DFT results

compound & case & method & remark & Bader atomic charge of the Si atom taking part in the reaction, at the transition state [e] & Bader atomic charge of the O atom taking part in the reaction, at the transition state [e] & Bader atomic charge of the Mo atom taking part in the reaction, at the transition state [e] & Bader atomic charge of the Cl atom taking part in the reaction, at the transition state [e] \\
\hline
a-SiO$_{2}$ (4.1 Si-CH$_{3}$/nm²) & reaction MoCl5 → MoCl4* + Cl* (opening one of the surface's Si-O bonds), 1.45 nm² supercell & r2SCAN+rVV10 & one patch of a glass that a learned potential made; the slab may have a lower form & 3.28 & -1.26 & 2.23 & -0.76 \\